## α-GaPO4 (P3121), -1.5% uniaxial strain along [11-20]
DFT-PBE results
average transverse strain: 0.316 %

## Hf3NbO8 (I-42m), -0.5% uniaxial strain along [001]
DFT-PBE results
average transverse strain: 0.052 %

## AlN, ε_[0001] = +0.8%, uniaxial
DFT-PBE results
average transverse strain: -0.154 %

## Ta<sub>3</sub>W<sub>3</sub>N<sub>4</sub> (P4mm), ε_[110] = -0.5%, uniaxial
DFT-r2SCAN results
average transverse strain: 0.120 %

## MoSi<sub>4</sub>C<sub>5</sub> (P3m1), ε_[11-20] = +1.6%, uniaxial
DFT-PBEsol results
average transverse strain: -0.341 %

## In3GaAl2N6 (P3m1), -2% uniaxial strain along [0001]
DFT-PBEsol results
average transverse strain: 0.589 %

## ordered Hf<sub>0.25</sub>Zr<sub>0.75</sub>O<sub>2</sub> (P-4m2), ε_[110] = +0.8%, uniaxial
DFT-r2SCAN results
average transverse strain: -0.157 %

## ordered MoSe<sub>1.5</sub>Te<sub>0.5</sub> (P3m1), ε_[11-20] = -0.5%, uniaxial
PBE+D3(BJ) results
average transverse strain: 0.092 %

## beta-Fe2PO5 (I41/amd), +1% uniaxial strain along [110]
DFT-r2SCAN results
average transverse strain: -0.347 %

## CoNiCu (P3m1), ε_[1-100] = -3%, uniaxial
DFT-PBE results
average transverse strain: 0.995 %

## Hf<sub>2</sub>TiNb<sub>3</sub>N<sub>6</sub> (P3m1), ε_[11-20] = +3%, uniaxial
DFT (LDA) results
average transverse strain: -0.927 %

## HgSnSe3 (P3m1), +2.4% uniaxial strain along [11-20]
PBE+D3(BJ) results
average transverse strain: -0.759 %